compound, space group, functional, result
monoclinic Ba12GaSi3S20, Pm, r2SCAN+rVV10, elastic tensor component C46 -0.1 GPa
monoclinic SrAlSn3, C2/m, DFT (r2SCAN), dip position in the reflection spectrum 630 nm; reflectance at the dip minimum 63 %